We ran HSE06 on the Ge–vacancy complex (Ge(C)–V(C)) in diamond (C) (charge -1, spin 1/2, about C2h symmetry, nucleus: C with 4 C at 1.53 to 1.56 Å, 1.53 Å from the atom with the most spin, mean of 4 alike) and found that its principal ¹³C hyperfine value (smallest in size) is -5.85 MHz, its principal ¹³C hyperfine value (middle in size) is -7.19 MHz, its principal ¹³C hyperfine value (largest in size) is -7.62 MHz and its core-polarization part of the isotropic ¹³C hyperfine coupling is 0.57 MHz.

We ran HSE06 on the Al–Ge complex (Al(Si)–Ge(Si)) in 4H-SiC (4H polytype, charge 0, spin 1/2, on the hexagonal site of Si and the hexagonal site of Si, about C1 symmetry, nucleus: C with 3 Si at 1.85 to 1.87 Å and 1 Al at 2.01 Å, with the most spin) (remark: probably depends on the cell's size) and found that its principal ¹³C hyperfine value (smallest in size) is -2.65 MHz, its principal ¹³C hyperfine value (middle in size) is -2.76 MHz, its principal ¹³C hyperfine value (largest in size) is 51.5 MHz and its core-polarization part of the isotropic ¹³C hyperfine coupling is -20.9 MHz.